formula	symmetry	case	functional	remark	result
VRuIrGa	F-43m	at 3 GPa	DFT-LDA	-	atomic volume 13.0 A^3/atom
ordered In0.8Ga0.2As0.2Sb0.8	R3m	at 4.5 GPa	PET-OMat-S (machine-learned potential)	without LO-TO splitting	maximum zone-center phonon frequency (no LO-TO splitting) 221 cm⁻¹
Cu2SiO4	I-42d	+0.8% biaxial strain in the (001) plane	HSE03	doubtful	theoretical bandgap 2.25 eV
MgSnS2	P3m1	-	SevenNet-l3i5 (machine-learned potential)	-	min. optical phonon freq. at Γ (imag. as negative) 52.04 cm⁻¹
Ti2PtSi2	Immm	-	DFT-LDA	-	enthalpy of formation -0.91 eV atom⁻¹
ZrNbAl4	F-43m	+0.5% biaxial strain in the (001) plane	GGA-PBEsol	-	electronic density of states near the Fermi level (within about 0.2 eV) 0.387 states/eV per atom; strain energy per atom 0.779 meV/atom; average of the two in-plane principal stresses (tension taken as positive) 1.489 GPa
TiNbMo2O6	R3	-	WC	doubtful: it includes the strain energy of another functional's geometry	enthalpy of formation -2.31 eV atom⁻¹
BTe	P-3m1	-	rVV10	without LO-TO splitting	maximum zone-center phonon frequency (no LO-TO splitting) 975 cm⁻¹
Pt3Si	Pm-3m	-	r²SCAN+rVV10	-	theoretical bandgap 0.00 eV
SrZnO2	P3_121	-	HSE	-	enthalpy of formation -2.14 eV atom⁻¹
ordered Cd0.5Hg0.5Se0.5Te0.5	R3m	+3% biaxial strain in the (0001) plane, other dimensions held	r²SCAN	without LO-TO splitting	maximum zone-center phonon frequency (no LO-TO splitting) 158 cm⁻¹
KHg2AlS4	I222	at 1.5 GPa	r²SCAN	without LO-TO splitting	maximum zone-center phonon frequency (no LO-TO splitting) 448 cm⁻¹
Rb2SrCdCl6	Fm-3m	on the lattice of Cs2SrCdCl6	LC-ωPBE	-	theoretical minimum direct band gap 11.11 eV
La2NiZn	Amm2	-1.5% biaxial strain in the (001) plane	r²SCAN	-	min. optical phonon freq. at Γ (imag. as negative) 54.21 cm⁻¹
MoIr	P-6m2	-	optB88-vdW	-	resistivity–mean free path product in the basal plane 5.861 10⁻¹⁶ Ω m²; c-axis resistivity scaling figure of merit (ρ0λ) 5.595 10⁻¹⁶ Ω m²
alpha-CF4	C2/c	at 2 GPa	HSE06+BSE	-	binding energy of the lowest Q = 0 exciton 3.377 eV; lowest optically allowed excitonic transition energy 9.931 eV; index of refraction n at a wavelength of 589 nm accounting for electron-hole attraction 1.380
Sn2SiGe3	Cm	-	HSE	without LO-TO splitting	maximum zone-center phonon frequency (no LO-TO splitting) 384 cm⁻¹
Y2Ag3Pt3P2	Fmm2	-	AM05	-	electronic density of states near the Fermi level (within about 0.4 eV) 0.406 states/eV per atom
MgNiO2	Pmmm	-3% uniaxial strain along [001]	PBEsol+DMFT	-	theoretical bandgap 4.62 eV
Hf2TaVS4Se4	C2/m	-	rMGGAC	-	electronic density of states near the Fermi level (within about 0.4 eV) 0.167 states/eV per atom; spin polarization around the Fermi energy 68.21 %; largest local magnetic moment (spin contribution) 1.834 Bohr magnetons
ordered Sn0.125Ge0.125Si0.75	P-42m	+2.4% biaxial strain in the (001) plane, other dimensions held	r²SCAN	without LO-TO splitting	maximum zone-center phonon frequency (no LO-TO splitting) 447 cm⁻¹
Cs3TaO2S2	Imm2	at 2 GPa	DSH	-	theoretical bandgap 5.78 eV
CdAlB4	P6/mmm	-	DFT-LDA	-	theoretical bandgap 0.00 eV
Li2ScBiTe4	P2/m	-	rev-vdW-DF2	-	theoretical minimum direct band gap 1.317 eV